Simulation summary

[r2SCAN] beta-Si3N4 [P63/m], C on Si's site next to Ti on Si's site, net spin 0 μB at charge -2 and 1 μB at charge -3, in a metastable form at charge -2 (remark: it has rearranged away from the named sites; such energies were too low in their lab check): classical (Franck-Condon) emission energy for radiative electron capture at charge -2 = 0.18 eV, vertical electron photoionization energy of the defect in charge state -3 = 1.47 eV, Eem^vert (h⁺ capture, initial q = -3) = 3.52 eV, vertical photoionization energy for hole emission from charge state -2 = 4.81 eV
[HISS] 4H-SiC [P63mc], Mg on Si's site next to a vacancy of Si, on the quasi-cubic site of Si and the quasi-cubic site of Si, net spin 1 μB at charge -1 and 2 μB at charge -2, in a metastable form at charge -2 (remark: the same atoms are lower as another defect; may be a broken-symmetry spin state; the spin is unsure; the pair isn't bound at some charges; such values missed their lab check): classical (Franck-Condon) emission energy for radiative electron capture at charge -1 = 1.08 eV, vertical electron photoionization energy of the defect in charge state -2 = 2.26 eV, Eem^vert (h⁺ capture, initial q = -2) = 1.42 eV, vertical photoionization energy for hole emission from charge state -1 = 2.60 eV
[HISS] HfZrO4 [Pc], vacancy of O next to a vacancy of O, on the O site with 2 Hf + 1 Zr neighbours at a mean 2.11 Å and the O site with 2 Hf + 2 Zr neighbours at a mean 2.19 Å, net spin 0 μB at charge -2 and 1 μB at charge -3 (remark: one charge is never the lowest (negative U); the host also self-traps holes; such values missed their lab check): Eem^vert (h⁺ capture, initial q = -3) = 5.18 eV
[HSE06] monoclinic ZrO2, niobium atom occupying a zirconium lattice site (Nb_Zr), spin state with total moment 0 μB for defect charge +1 and 1 μB for defect charge 0 (remark: the host also self-traps holes; such energies were too low in their lab check): Eem^vert (h⁺ capture, initial q = 0) = 2.92 eV, vertical photoionization energy for hole emission from charge state +1 = 4.73 eV